MoC [P-6m2], Rh migration by the vacancy mechanism, on Mo's site, paired with a vacancy of Mo by RPBE on r²SCAN geometries (remark: not checked against measurements; activation energies built on it missed their lab check) => migration barrier within the (001) plane 3.19 eV, upper bound on the migration barrier for three-dimensional diffusion 3.33 eV, E_saddle,max (solute hops) − E_min (solute–vacancy pair) 3.19 eV
(Y, V) co-doped monoclinic HfO2 (P21/c) with 3.12% Y and 3.12% V on the cation sites, fully relaxed Hf30YVO64 supercell, one special quasi-random structure by r²SCAN+rVV10 => direction-averaged clamped-strain static permittivity 19.0, smallest principal value of ε_r^S (static) 14.9, intermediate principal low-frequency dielectric constant at constant strain, ionic plus electronic 20.3, largest principal static dielectric constant at fixed strain 22.0
diffusive transport of zinc in the bulk of ruthenium by RPBE (remark: the same calculation in r2SCAN missed its lab check) => Zn–V pair migration energy (Ru sites) 2.02 eV
manganese on Ni sites in the NiAl(110) / Si-terminated 3C-SiC(111) coincidence interface, preferred site, area per solute 1.16 nm², surface cell ratio 10:14, relative rotation 10.9°, residual SiC strain 1.4% / -0.6% by r²SCAN (remark: an idealized interface, with no sites tried inside the SiC) => Voronoi cell volume of the Mn solute 13.5 Å³
bulk Sc2O3 [Ia-3], etch reaction 1/2 Sc2O3(s) + 3 CH3OH(g) → Sc(OCH3)3(g) + 1.5 H2O(g) by r²SCAN+rVV10 => total reaction energy per atom removed 2.77 eV
the reaction Ti(CH3CH(CH3)O)* + H* → Ti* + CH3CH(CH3)OH* on Si/Ti-terminated Ti5Si3(0001) by optB88-vdW//rev-vdW-DF2 (remark: the same calculation in rev-vdW-DF2 missed its lab check; the program warned about an electronic state; the saddle is only one stage's, and another may be higher; DFT didn't follow the whole path) => activation barrier from reactants adsorbed at infinite separation 2.59 eV
alpha-quartz germanium dioxide [P3_121], (Si_Ge + Si_Ge) complex, charge 0, C1 symmetry, local vibrational mode: the 7th highest of 16, shared by the defect's Si and Si, in a phonon gap by r²SCAN => fraction of the mode's kinetic energy on an O atom 1.63 Å from the defect's Si (2nd largest fraction among 3 such atoms) 0.02, fraction of the mode's kinetic energy on an O atom 1.63 Å from the defect's Si (3rd largest fraction among 3 such atoms) 0.02, tilt of the oscillation direction away from the c-axis for one of the two Si atoms of the defect complex 42 deg
a-SiO2, surface OH number density = 4.1 per nm², etch step (*O)2SiF(OH) + HCl(g) → (*O)2SiClF + H2O(g) (HCl replacing OH), initial bond lengths at one Si site: Si–F 1.59 Å, Si–O 1.59, 1.61, 1.63 Å, cell area 1.45 nm² by HSE06-D3(BJ)//r²SCAN+rVV10 (remark: r2SCAN+rVV10 missed its lab check on barriers; one patch of a glass that a learned potential made; one site of one small amorphous model; the reference surface relaxed to a lower form; the surface is metastable, as it has a lower form) => E_a from the adsorbed state 0.94 eV
baddeleyite (zirconia), (C_O + C_O) complex, charge -1, spin 1/2, on the O site with 4 Zr at a mean 2.21 Å and the O site with 3 Zr at a mean 2.09 Å, about C1 symmetry, nucleus: Zr with 5 O at 2.04 to 2.51 Å and 2 C at 2.14 to 2.18 Å, 2.18 Å from the atom with the most spin by r²SCAN on HSE06 geometries (remark: hardly checked against measurements for such a metal; this charge is never the stable one; the orbital term is left out, and may be large; the isotropic part lacks core polarization; in a test radical the isotropic part was over 25% off the all-electron value) => Zr-91 spin-dipolar hyperfine constant A_dip (A∥ = A_iso + 2A_dip) 0.66 MHz
the reaction ScCp2Cl(g) + 5/2 SiH3N(CH3)2(g) → ScSi(s) + 25/4 C2H4(g) + SiH3Cl(g) + 5/2 HCN(g) + 1/2 SiH4(g) by rev-vdW-DF2 (remark: this method missed its lab check, putting depositions too far uphill) => reaction energy (electronic) 8.35 eV, ΔG_rxn (200 °C, each gas at 1 bar) 2.87 eV, ΔG_rxn (300 °C, each gas at 1 bar) 1.82 eV, ΔG_rxn (400 °C, each gas at 1 bar) 0.79 eV
Ge dangling bond (backed by three Si) with added Cl near the interface of SiO2 on relaxed Si0.75Ge0.25(001), Si0.75Ge0.25 side of interface 2, d = 0.6 Å by HSE06 (remark: one site in one model; the site was built around H, so may be tight; a lower structure may be missing; not checked against measurements) => E_b(Cl) at constant q = 0 (vs. free Cl atom, E_b > 0 means bound) 3.08 eV, binding energy with respect to free atomic chlorine (positive if favorable) for a Fermi level at the Si0.75Ge0.25 valence band edge 3.08 eV, Cl binding energy E_b (free-atom reference, positive if bound, E_F at Si0.75Ge0.25 midgap) 2.89 eV, Cl binding energy E_b (free-atom reference, positive if bound, E_F at the Si0.75Ge0.25 CBM) 2.39 eV
ordered Hf0.5Zr0.5O2 [Pc], Sb_Hf center, polar orthorhombic phase, Hf and Zr in alternate (001) planes, charge 0, spin 1/2, about C1 symmetry, nucleus: Hf with 7 O at 2.06 to 2.26 Å, 3.69 Å from the atom with the most spin by PBEsol on HSE06 geometries (remark: this charge is never the stable one) => spin-up minus spin-down electron count in the atom's Voronoi cell 0.006 electrons
N dangling bond (backed by two Si) with added H near the interface of Si3N4 on the polar faces of GaN, interface 1, GaN (0001) (Ga face)/amorphous Si3N4, d = 3.3 Å into the Si3N4 by r²SCAN (remark: one site in one model; a lower structure may be missing; a form with H as a separate proton is probably lower; not checked against measurements) => binding energy of H referenced to interstitial H (1.8 Å into the amorphous Si3N4), Fermi energy at the VBM of GaN, positive = bound -0.45 eV
amorphous indium gallium zinc oxide with an atomic ratio of In:Ga:Zn = 5:1:3, O atom (of a hydroxyl; neighbours Zn at 2.02 Å (which has 5 O), In at 2.17 Å (5 O), In at 2.54 Å (6 O); H at 1.007 Å; 1.01 Å from the defect) at interstitial H (charge -1; as a hydroxyl; nearest metals Zn at 2.3 Å, In at 2.6 Å, Ga at 2.8 Å, In at 2.9 Å and Zn at 3.0 Å) by HSE06 on r²SCAN geometries (remark: such values missed their lab check; a learned potential made the glass; it may ionize in a larger cell; metals trap two of the electrons, and in HSE06 such forms are almost never as stable as charge +1) => NQCC C_Q for ¹⁷O -3.79 MHz, η (EFG) 0.46
HfF4(100) with one added HfF4 unit, reaction Hf* + 4 F* + 2 SiI4(g) → HfF2I2(g) + 2 SiFI3(g) at the added Hf atom (originally bonded to 6 F), surface area of 1.52 nm² per cell by rev-vdW-DF2//r²SCAN+rVV10 (remark: r2SCAN+rVV10 missed its lab check on which materials etch) => total reaction energy per atom removed 1.11 eV
amorphous indium gallium zinc oxide with an atomic ratio of In:Ga:Zn = 1:1:4, Zn atom (bonded to 4 O; 3.63 Å from the defect) at an O vacancy with one H 2.9 Å away (charge -1; as H on metal; the missing O was bonded to 4 Zn; the metals nearest to the vacant site are Zn at 1.1 Å, Zn at 1.6 Å, Zn at 2.2 Å, Zn at 3.2 Å and Zn at 3.3 Å) by r²SCAN (remark: not checked against measurements; a learned potential made the glass; metals trap two of the electrons, and in HSE06 such forms are almost never as stable as charge +1; includes a lasting rearrangement of the glass; without the cell's charged background, about 0.2 eV higher per unit of positive charge; with the core hole its sign may differ) => initial-state Zn 1s core-level shift (CLS) from the mean Zn binding energy in the defect-free film -0.25 eV, initial-state Zn 1s core-level binding energy shift relative to the same atom in the defect-free structure -0.13 eV
clean Si0.25Ge0.75(001)-2×1, band of the rock of SiH2 bonded to C and Si (mixed with the motion of the slab's own bonds; one mode per cell) at the reacting site after the step SiH3CH3(g) → SiH2CH3* + H* (at the two atoms of one dimer (bare Si and bare Si)), 2.5 nm² cell by PBEsol (remark: the product may have lower forms) => wave number (harmonic) 427 cm-1
hydrogen-occupied oxygen vacancy (one H) in a-In-Si-Zn-O, metal atomic ratio In:Si:Zn = 3:1:2, Fermi level at E_c, μ referenced to ½E[O2] and ½E[H2] by HISS (remark: a learned potential made the glass; not checked against measurements; some of its traps are shallow in r2SCAN, and may ionise in a larger cell; at some sites another trap is over 1 eV lower) => σ(E_f) over sites, q = -1 0.53 eV
amorphous InGaO_x (In/Ga = 1/2), O atom (bonded to 3 In and 1 Ga at 1.98 to 2.25 Å), melt-quench model no. 3, without defects by LAK on r²SCAN geometries (remark: such values missed their lab check; a learned potential made the glass) => NQCC C_Q for ¹⁷O -2.28 MHz
amorphous In-Ga-Zn oxide (In:Ga:Zn = 2:3:1), Zn atom (bonded to 4 O; 2.65 Å from the defect) at interstitial H (charge -1; as a hydroxyl; nearest metals Zn at 2.3 Å, Zn at 2.4 Å, Ga at 2.5 Å, Ga at 2.6 Å and Zn at 2.7 Å) by r²SCAN (remark: such values missed their lab check; a learned potential made the glass; metals trap two of the electrons, and in HSE06 such forms are almost never as stable as charge +1) => ⁶⁷Zn quadrupole coupling constant (C_Q) -11.6 MHz, η (EFG) 0.81
the reaction CHCHCHC* → CHCHCC* + H* on Al/Cu-terminated η2-CuAl(001) (axes b < c < a) by optB88-vdW//rev-vdW-DF2 (remark: the same calculation in rev-vdW-DF2 missed its lab check) => E_a from the adsorbed reactant 1.79 eV
wz-ZnS with a cation-site Mg concentration of 8.33%, zero stress, one Zn44Mg4S48 SQS supercell, best unconstrained minimum-energy path found for switching 48 f.u. by r²SCAN+rVV10 => volume per cation site (TS) 40.18 Å³, transition-state c/a ratio 1.640, calculated energy gap (at the transition state) 2.84 eV
a-HfAl2O5, reaction Hf-O + H2 → Hf-H + H-O of one molecule with one Hf-O bond, one typical site with d(Hf–O) = 2.11 Å, CN(attacked Hf) = 8 O, CN(leaving O) = 2 Al + 1 Hf, angles at O = 106° and 113° to this bond by transition-state theory on r²SCAN+rVV10 (remark: not checked against measurements; a learned potential made the glass; other bonds change too; the attacked bond doesn't fully break; no tunnelling or back reaction) => pre-exponential factor including the ZPE term at 25 °C (log10 of the value in s⁻¹) 13.6, pre-exponential factor including the ZPE term at 400 °C (log10 of the value in s⁻¹) 13.1, pre-exponential factor including the ZPE term at 900 °C (log10 of the value in s⁻¹) 12.9
gaseous SiOCl2, name: dichlorooxosilicon by G0W0@ωB97X-D3(BJ)//ωB97X-D3(BJ) (remark: not checked against measurements) => binding energy of occupied level 10 counted down from the HOMO, degenerate levels counted once 26.5 eV, binding energy of occupied level 11 counted down from the HOMO, degenerate levels counted once 27.2 eV, binding energy of occupied level 12 counted down from the HOMO, degenerate levels counted once 29.2 eV